Simulation summary

Q: What does ωB97M-V//r2SCAN+rVV10 with a CCSD(T) cluster correction give for the ligand transfer F* + AlCl2(CH3) → Cl* + AlFCl(CH3), which hands Cl to a top Si atom (originally bonded to 3 O and 1 F) on α-cristobalite SiO2(101) slab with a surface concentration of 4.9 F atoms per nm² (1.63 nm² cell) (remark: r2SCAN+rVV10 missed its lab check on barriers; a higher saddle may lie on the way)?
A: The Ea from the adsorbed state is 0.98 eV, the ETS relative to the separated reactants is 0.34 eV, the reverse barrier from the adsorbed products is 0.29 eV and the effective activation energy Ea,eff (largest uphill climb from any state to a later one, desorption included) is 0.98 eV.